* H2(ads) on clean Ru(0001), 0.99 intact molecules per nm²: r²SCAN+rVV10 (remark: partly dissociated, with a bond stretched by over 18%; at best metastable, as a reacted form is lower in r2SCAN+rVV10) net QTAIM charge of the adsorbate -0.07 e, ΔΦ -0.19 eV
* 5-atom palladium cluster on the (110) surface of molybdenum, most stable horizontal arrangement: r²SCAN+rVV10 shortest Pd-Pd internuclear distance in the cluster 2.75 angstrom, shortest bond length to surface Mo 2.54 angstrom, Q_Bader of the cluster -2.58 e, ms of the cluster (Hirshfeld, net) 0.0 μ_B, cluster/support interaction energy with the isolated cluster kept at its adsorbed geometry (positive for attraction) 20.27 eV
* amorphous indium gallium zinc oxide with an atomic ratio of In:Ga:Zn = 3:1:2, Ga atom (bonded to 5 O at 1.85 to 2.06 Å), pristine structure from quench run 7: r²SCAN (remark: such values missed their lab check; a learned potential made the glass) C_Q(⁷¹Ga) -11.1 MHz, quadrupolar asymmetry parameter ηQ 0.21
* gas-phase reaction AlBr2Cl → AlBrCl + Br: rev-vdW-DF2//PBE0-D3(BJ) (remark: not checked against measurements) heat of reaction, ΔH, at 298 K 387.9 kJ/mol
* the gas-phase dissociative electron attachment e⁻ + LaEtCl2 → LaEtCl + Cl⁻: CCSD(T)//ωB97X-D3(BJ) (remark: not checked against measurements) 0 K thermochemical threshold energy 1.80 eV
* hydroxyl-covered (0001) face of alpha-Al2O3 bearing 15.3 bridged OH groups per square nanometre, C atom (bonded to 3 H and Zn; one of 2 alike) of intact adsorbed ZnMe2, surface coverage 0.73 nm⁻²: r²SCAN ΔSCF on r²SCAN+rVV10 geometries (remark: its lab check passed, but had no case like this) C 1s BE (vs. E_vac of the adsorbate-free surface, one-point calibration to experiment) 287.94 eV
* interstitial H near the interface of Si3N4 on the polar faces of Al0.25Ga0.75N, 1.2 Å into the Al0.25Ga0.75N from interface 1, the metal face, (0001), of Al0.25Ga0.75N against Si3N4, bonded to 1 N at charge +1, bonded to 2 Al + 1 Ga at charge -1, Fermi level at the VBM of Al0.25Ga0.75N, against H2 molecules: HISS (remark: one site in one model; the H stays a proton, with its electrons on the stack's own atoms; not checked against measurements) formation energy of the 0 charge state 2.68 eV
* parallel bilayer of WS2 with its upper layer shifted 5/12 of the cell's long diagonal from AbA AbA stacking, under a vertical pressure of 4 GPa, sites lettered from the bottom, anions in capitals, AbA BcB is at 1/3: r²SCAN+rVV10 (remark: not checked against measurements) enthalpy relative to AbA BcB stacking 19.48 meV per unit cell, spacing of the atomic planes bounding the van der Waals gap 2.851 angstrom, electrostatic potential difference (vacuum above minus vacuum below) -69.2 mV
* Cu (space group #225), free-standing wire, 0.48 nm across and running along [110],, 4 atoms/cell, 300 K, I ∥ wire axis: r²SCAN (remark: not checked against measurements) ballistic conductance at E − EF = -0.2 eV 2.98 G₀, ballistic conductance at E − EF = -0.1 eV 3.00 G₀, ballistic conductance at E − EF = +0.1 eV 3.00 G₀, ballistic conductance at E − EF = +0.2 eV 3.02 G₀
* fcc aluminum (111) surface with 8.1 hydrogen atoms per square nanometer, deposited at random sites and annealed, mean over 2 configurations, 111 Å² surface unit cell: LAK + Boltzmann transport (remark: the same calculation in r2SCAN missed its lab check) diffuse scattering fraction 1 - p (0 for specular scattering) 0.789, slope of film resistivity versus inverse thickness per surface, thick-film limit 7.63 μΩ cm nm
* perovskite (CaTiO3)_8 containing 3 Ca-site Y and 3 Ti-site Al, one SQS supercell relaxed to zero stress, P1 symmetry, pseudocubic a ≤ b ≤ c: r²SCAN+rVV10 (remark: not checked against measurements; the perovskite cell's tilts and polarity may come from its cation order) mean metal–anion–metal bridging angle between octahedra 153.5 deg, max. cell-angle deviation from 90° 1.2 deg
* single Rh adatom on a free-standing pristine 1H-WS2 monolayer: rev-vdW-DF2 on r²SCAN+rVV10 geometries (remark: the same calculation in r2SCAN+rVV10 missed its lab check) adsorption energy at the most stable site, relative to the isolated atom (positive = bound) 2.99 eV, transition-state energy relative to the isolated atom, for passage through the sheet 1.64 eV
* freestanding Hf0.5Zr0.5O2 membrane with (001) faces and 6 cation layers, derived from the polar oIII polymorph (Pca2_1), polar axis c, Hf and Zr in alternate planes, with 1 × (O replaced by N on the positive face and O replaced by F on the negative face) per 26 Å² cell: one-shot HSE06 on r²SCAN+rVV10 orbitals and geometries (remark: this method missed its lab check; the k-mesh can miss a band edge) IP (bulk VBM, P⁺ surface) 8.85 eV, depth of the bulk valence band maximum below the vacuum level of the negative polar face 8.40 eV
* LiLuSn (space group P63mc), r2SCAN structure: HSE06 + Boltzmann transport with a constant mean free path (remark: the same calculation in r2SCAN missed its lab check; this method found a gap on its coarse mesh, which may be false; a component's sign depends on the scattering that is assumed) ordinary RH at 295 K (H ∥ a, low-field limit, negative if electron-like) -4.04 ×10⁻¹⁰ m³/C, weak-field ordinary Hall constant at 295 K for a c-axis field (positive if hole-like) 2.09 ×10⁻¹⁰ m³/C, direction-averaged initial slope dρ_H/dB of the ordinary Hall resistivity at 295 K (negative if electron-like) -2.00 ×10⁻¹⁰ m³/C
* amorphous In-Zn-O with In:Zn = 5:1, O atom (bonded to 3 In at 2.05 to 2.11 Å), pristine structure from quench run 2: LAK on r²SCAN geometries (remark: such values missed their lab check; a learned potential made the glass) electric quadrupole coupling constant C_Q of the O-17 nucleus 4.98 MHz
* (10-10)-plane 180° domain wall of wz-AlN, zigzag-type domain wall, IDB* configuration, strained biaxially by +2% transverse to the polar axis: LDA on r²SCAN+rVV10 geometries (remark: not checked against measurements) domain wall formation energy per unit area 238.3 mJ/m², domain-wall sideways-motion barrier per unit area (entire wall advancing one step) 409.7 mJ/m²